With OFR2, we obtain for tetragonal SrNi₂As₂ in I4/mmm ((100) biaxial strain, ε = +3%) a density of states within about 0.2 eV of the Fermi level of 0.641 states/eV per atom, an energy relative to the unstrained cell of 12.96 meV/atom and a mean in-plane stress, positive in tension of 3.956 GPa.
With DFT-PBEsol, we obtain for orthorhombic MoIrAl in Imma a theoretical band gap of 0.0 eV.
Calculations on tetragonal V₄GaGe in P4/mmm ((001) biaxial strain, ε = +1%) with DFT-HSE06 yield a density of states within about 0.2 eV of the Fermi level of 0.411 states/eV per atom, an energy relative to the unstrained cell of 2.835 meV/atom and a mean in-plane stress, positive in tension of 3.397 GPa.
With RPA@r²SCAN, we obtain for hexagonal BaPdAs in P6̄m2 a formation energy of -1.0 eV per atom.
In experiments on As2S2Se (amorphous), the optical gap is 1.79 eV (298 K, glass; edge at 15% transmission, 0.178 cm thick (absorption about 8 cm-1), optical transmission). Calculations on rhombohedral As₂S₂Se in R3m with M08-SO yield a theoretical band gap of 3.1 eV.
Calculations on monoclinic MgMoSe₄ in C2/c ((010) biaxial strain, ε = -3%) with rVV10 yield a density of states within about 0.4 eV of the Fermi level of 0.428 states/eV per atom, an energy relative to the unstrained cell of 10.95 meV/atom and a mean in-plane stress, positive in tension of -2.303 GPa.
Calculations on tetragonal AgCuZnSiSe₄ in I4̄ with HSE03+SOC yield a theoretical smallest direct gap of 1.170 eV, a hole mass (harmonic mean over directions) of 0.311 m_e, a shear modulus (Hill average) of 23.42 GPa, a Young's modulus (Hill average) of 62.13 GPa, an elastic constant C11 of 80.09 GPa and an elastic constant C12 of 49.69 GPa.
Calculations on monoclinic Fr₂CuAgSO₃ in Cm with AM05+U (remark: doubtful: the cell and its end members may not have kept one structure) yield an energy of mixing from Fr2CuAgO4 and Fr2CuAgS4 in the Amm2 structure of 44.09 meV/atom.
Calculations on monoclinic BaSr₃Ga₄In₄ in Pm with DFT-r2SCAN yield a density of 5.762 g/cm³, a mean distance to the nearest neighbour of 2.959 Å, a lattice constant a of 8.090 Å, a lattice constant b of 4.930 Å, a lattice constant c of 8.226 Å and a β of the conventional cell of 90.08 °.
With HSE06+BSE, we obtain for 3R beta-CuCNS in R3m a binding energy of the lowest direct exciton of 0.321 eV, an energy of the lowest bright exciton of 3.543 eV and a refractive index at 589 nm with excitons of 2.410.
With DFT (LDA), we obtain for rhombohedral GeSb₂Te₄ in R3m ((0001) biaxial strain, ε = +2%) a lowest optical phonon at the zone centre (negative if imaginary) of 38.32 cm⁻¹.
With DFT-HSE06, we obtain for orthorhombic ZrHfTiO in Immm a density of states within about 0.4 eV of the Fermi level of 0.386 states/eV per atom and a highest zone-centre vibration of the computed cell of 542.9 cm⁻¹.
Calculations on orthorhombic HfPtSi in Pnma with PET-OMAD-S (machine-learned potential) (remark: without LO-TO splitting) yield a highest zone-center phonon frequency of 381 cm⁻¹.
With PET-OMAD-S (machine-learned potential), we obtain for orthorhombic AgInC₄P₂N₂ in Cmm2 a volume of 30 Å³ per atom.
Calculations on FeNi5 in Cmmm (on the lattice of PdNi5) with vdW-DF-C09 yield a density of states within about 0.2 eV of the Fermi level of 1.037 states/eV per atom, a spin polarisation near the Fermi level of -67.71 % and a largest spin moment on one atom of 2.810 μB.
Calculations on rhombohedral ordered GaTe₀.₅Se₀.₅ in R3m ((0001) biaxial strain, ε = -1.5%) with SevenNet-l3i5+D3(BJ) (machine-learned potential) yield a volume of 27 Å³ per atom.
With DFT-PBEsol, we obtain for rhombohedral Ti₂CoAl₃ in R3̄m (pressure: 8 GPa) a lowest optical phonon at the zone centre (negative if imaginary) of 114.7 cm⁻¹.
Measurements on GaP0.6As0.4 (alloy, F-43m) find a smallest direct gap of 2.16 eV (polycrystal, 1e+17 carriers per cm³, 300 K, electroreflectance). Calculations on monoclinic ordered GaP₀.₆As₀.₄ in Cm (pressure: 2 GPa) with B3LYP yield a theoretical smallest direct gap of 2.614 eV.
With DFT-PBEsol, we obtain for Zn7S2Se2Te3 in R3m an elastic constant C13 of 35.51 GPa, an elastic constant C33 of 112.3 GPa, an elastic constant C44 of 23.42 GPa, a Poisson's ratio (Hill average) of 0.302, a longitudinal speed of sound in a polycrystal of 4.247 km/s and a transverse speed of sound in a polycrystal of 2.263 km/s.
With DFT-r2SCAN, we obtain for CdAlAsSe in R3m (-3% biaxial strain in the (0001) plane, other dimensions held) a mean distance to the nearest neighbour of 2.440 Å, a shortest distance from Se to its first shell of neighbours of 2.389 Å and a longest distance from Se to its first shell of neighbours of 2.610 Å.
Calculations on monoclinic Cd₃Zn₂Se₃STe in Cm with DFT-r2SCAN yield a mean electron effective mass of 0.11 electron masses.
With vdW-DF3-opt2, we obtain for HfSi in Fm-3m a theoretical band gap of 0.0 eV.
With DFT-HSE06, we obtain for trigonal V₃CrSe₈ in P3̄m1 a density of states within about 0.4 eV of the Fermi level of 0.320 states/eV per atom, a spin polarisation near the Fermi level of 60.02 % and a largest spin moment on one atom of 3.006 μB.
Calculations on rhombohedral CsOsF₆ in R3̄m with DFT-r2SCAN yield a formation energy of -2.4 eV per atom.